HSE run on RbAg5 (P6/mmm) (remark: doubtful: it includes the strain energy of another functional's geometry) finished: formation energy = 0.05 eV/atom
GGA-PBEsol run on InGa3Sb4 (P-43m) finished: formation energy = -0.09 eV/atom
rev-vdW-DF2 run on SrMgAg (P4/nmm) finished: formation energy = -0.26 eV/atom
GGA-PBEsol run on SrCa3O4 (P-43m) finished: formation energy = -2.76 eV/atom
DFT-LDA run on MnNi3Ga2 (P-3m1) (remark: doubtful: it includes the strain energy of another functional's geometry) finished: formation energy = -0.28 eV/atom
HSE run on Hg3CdSe4 (R3m) (remark: doubtful: it includes the strain energy of another functional's geometry) finished: formation energy = -0.42 eV/atom
RPA@r2SCAN run on ScNaSe2 (R3m) finished: formation energy = -1.73 eV/atom
MS-B86bl run on BaSrIn (F-43m) finished: formation energy = -0.23 eV/atom
vdW-DF2 run on GaIn4As3Bi2 (R3m) finished: formation energy = -0.13 eV/atom
PET-OMat-S (machine-learned potential) run on NaHTe (P2_1/m) finished: formation energy = -0.40 eV/atom
TPSS run on NaSbO2 (C2/c) (remark: doubtful: it includes the strain energy of another functional's geometry) finished: formation energy = -1.56 eV/atom
r2SCAN+SOC run on TaV5Pd4 (Cmmm) finished: formation energy = -0.19 eV/atom
GGA-PBEsol run on LaInOTe2 (Aem2) finished: formation energy = -1.60 eV/atom
r2SCAN+SOC run on LaYIn2S6 (Pmn2_1) finished: formation energy = -1.61 eV/atom
rMS-RPBEl run on BaRh2Cd (R-3m) finished: formation energy = -0.13 eV/atom
SCAN+rVV10 run on TaTi3Si8 (C222) finished: formation energy = -0.52 eV/atom
GGA-PBEsol run on NaCdPO4 (I-4) finished: formation energy = -2.02 eV/atom
r²SCAN run on Sc4Ni3PtSb4 (P-43m) finished: formation energy = -1.06 eV/atom
r²SCAN run on Ag4Sn2SeS3Te2 (P1) finished: formation energy = -0.25 eV/atom
DFT-LDA run on Na2CdSnSeS3 (P1) (remark: doubtful: it includes the strain energy of another functional's geometry) finished: formation energy = -0.80 eV/atom
r2SCAN+SOC run on WZr3C4 (Amm2) finished: formation energy = -0.26 eV/atom
HSE run on BeAg2TiS4 (I-42m) finished: formation energy = -0.82 eV/atom
GGA-PBEsol run on LaYSnSe (R3m) finished: formation energy = -1.33 eV/atom
GGA-PBEsol run on Y2PdAl6 (P-3m1) finished: formation energy = -0.57 eV/atom
SCAN+rVV10 run on NaH2I (P2_1/m) finished: formation energy = -0.79 eV/atom
GGA-PBEsol run on Rb2ZrCl2Br4 (C2/m) finished: formation energy = -1.85 eV/atom
r²SCAN run on double perovskite Cs2NaScBr6 (Fm-3m) finished: formation energy = -2.14 eV/atom
r²SCAN run on In2Al2NSb3 (P3m1) finished: formation energy = 0.02 eV/atom
GGA-PBEsol run on V8MoWAl2 (I4/mmm) finished: formation energy = -0.11 eV/atom
r2SCAN+SOC run on Mg2CdSc6Zn3 (Cmmm) (remark: doubtful: it includes the strain energy of another functional's geometry) finished: formation energy = -0.29 eV/atom
r²SCAN run on W3NbC4 (Amm2) finished: formation energy = -0.23 eV/atom
mBEEF run on Lu2InGaN4 (Amm2) finished: formation energy = -0.91 eV/atom